DFT results

Formula  Space group  Theory  Result
V2Ru5As (vanadium ruthenium arsenide)  Pbam, No. 55  DFT-r2SCAN  elastic tensor component C11 469 GPa; elastic tensor component C12 133 GPa; elastic tensor component C13 203 GPa; elastic tensor component C22 410 GPa; elastic tensor component C23 275 GPa; elastic tensor component C33 370 GPa
Ba3Ag2Zn2Sb4  P-3m1  r²SCAN+rVV10  elastic tensor component C11 95.4 GPa; elastic tensor component C12 32.7 GPa; elastic tensor component C13 25.1 GPa; elastic tensor component C33 66.0 GPa; elastic tensor component C44 19.2 GPa; elastic tensor component C14 -5.4 GPa